r2SCAN+U predicts that nickel selenate (NiSeO4) [Cmcm, no. 63] has a G-modulus of 49 GPa and an elastic modulus (E) of 124 GPa. DFT (r2SCAN) predicts that Pt3AgSn4 [Cmce, no. 64] has a G-modulus of 41 GPa and an elastic modulus (E) of 110 GPa. DFT (r2SCAN) gives Hf5ZrS8 [Cm, no. 8] a G-modulus of 55 GPa and an elastic modulus (E) of 140 GPa. DFT (r2SCAN) gives Mn2Rh3Bi [P4/nmm, no. 129] a G-modulus of 67 GPa and an elastic modulus (E) of 177 GPa. r2SCAN+D4 gives GeSe [Ama2] a G-modulus of 14 GPa and an elastic modulus (E) of 35 GPa. r2SCAN+rVV10 gives Na3In2AlTe6 [I-42d] a G-modulus of 5 GPa and an elastic modulus (E) of 15 GPa. DFT (r2SCAN) predicts that Zr2Ru4PbSn [P4/mmm] has a G-modulus of 105 GPa and an elastic modulus (E) of 269 GPa. DFT (r2SCAN) gives Ni2Pt [P2_1/m, no. 11] a G-modulus of 94 GPa and an elastic modulus (E) of 245 GPa. DFT (r2SCAN) predicts that CsCu6O8 [P4_2/nmc, no. 137] has a G-modulus of 8 GPa and an elastic modulus (E) of 21 GPa. DFT (r2SCAN) predicts that CuAlGe2N4 [Pc, no. 7] has a G-modulus of 105 GPa and an elastic modulus (E) of 266 GPa. r2SCAN+U gives YBi11W4Te4O42 [P1, no. 1] a G-modulus of 56 GPa and an elastic modulus (E) of 139 GPa. DFT (r2SCAN) gives In8W7Se15S7 [P3, no. 143] a G-modulus of 14 GPa and an elastic modulus (E) of 35 GPa. DFT (r2SCAN) gives Pt2GaSb [Pmmn, no. 59] a G-modulus of 38 GPa and an elastic modulus (E) of 104 GPa. r2SCAN+rVV10 gives Cs4In3AlTe8 [Cc, no. 9] a G-modulus of 7 GPa and an elastic modulus (E) of 18 GPa. DFT (r2SCAN) gives Ti2Cu12O [P-3, no. 147] a G-modulus of 39 GPa and an elastic modulus (E) of 110 GPa. DFT (r2SCAN) predicts that Mg3ZrS4 [P6_3/mmc, no. 194] has a G-modulus of 63 GPa and an elastic modulus (E) of 154 GPa. r2SCAN+U gives Ni2TiSi2O8 [C2/m, no. 12] a G-modulus of 101 GPa and an elastic modulus (E) of 258 GPa. r2SCAN+rVV10 predicts that YAuTe2 [Cm, no. 8] has a G-modulus of 19 GPa and an elastic modulus (E) of 49 GPa. DFT (r2SCAN) gives Ni3Sn2 [Pnma, no. 62] a G-modulus of 68 GPa and an elastic modulus (E) of 177 GPa. DFT (r2SCAN) gives YTeCl [Pnma] a G-modulus of 18 GPa and an elastic modulus (E) of 47 GPa. DFT (r2SCAN) predicts that Ti2Co3Ga [P-3m1] has a G-modulus of 104 GPa and an elastic modulus (E) of 262 GPa. r2SCAN+rVV10 gives BaSr2La2YTe6 [P-3m1, no. 164] a G-modulus of 24 GPa and an elastic modulus (E) of 61 GPa. DFT-PBEsol predicts that Cu2SeS [I-42d] has a G-modulus of 13 GPa and an elastic modulus (E) of 36 GPa. DFT (r2SCAN) predicts that Pt2ZnGa [I4/mmm, no. 139] has a G-modulus of 51 GPa and an elastic modulus (E) of 139 GPa.